gas-phase dissociative electron attachment e⁻ + Pt(MeCp)HMe2 → Pt(MeCp)Me2⁻ + H
functional: B2GP-PLYP-D3(BJ)//ωB97X-D3(BJ)
remark: not checked against measurements
E_th (thermochemical, 0 K): 1.23 eV

the gas-phase dissociative ionization e⁻ + PPhCl2 → PCl2 + Ph⁺ + 2 e⁻
functional: CCSD(T)//ωB97X-D3(BJ)
remark: not checked against measurements
E_th (thermochemical, 0 K): 11.70 eV

gas-phase dissociative ionization e⁻ + W(CO)5(py) → W(CO)4(py)⁺ + CO + 2 e⁻, py: pyridine
functional: ωB97M-V//ωB97X-D3(BJ)
remark: not checked against measurements; far from the other functionals
E_th (thermochemical, 0 K): 8.45 eV

gas-phase dissociative electron attachment e⁻ + AsH2(hmds) → AsH(hmds)⁻ + H, hmds: bis(trimethylsilyl)amido
functional: ωB97M-V//ωB97X-D3(BJ)
remark: not checked against measurements
E_th (thermochemical, 0 K): 1.50 eV

gas-phase dissociative ionization e⁻ + Si(OMe)3(dmp) → Si(OMe)2(dmp)⁺ + OCH3 + 2 e⁻, dmp: 3-dimethylaminopropyl
functional: r²SCAN-D4//ωB97X-D3(BJ)
remark: not checked against measurements
E_th (thermochemical, 0 K): 8.53 eV

gas-phase dissociative electron attachment e⁻ + Nb(O)HEt2 → NbHEt2⁻ (rearranged) + O
functional: r²SCAN-D4//ωB97X-D3(BJ)
remark: not checked against measurements
E_th (thermochemical, 0 K): 7.31 eV

gas-phase dissociative ionization e⁻ + Te(NH2)(NEt2) → Te(NH2)⁺ + NEt2 + 2 e⁻
functional: B2GP-PLYP-D3(BJ)//ωB97X-D3(BJ)
remark: not checked against measurements; a ground state's spin is unsure
E_th (thermochemical, 0 K): 9.93 eV